Calculated properties

We ran r2SCAN on a neutral O interstitial in LaAu7Zn5 in C2 (26-atom cell) and found that its largest displacement of a host atom is 0.791 Å.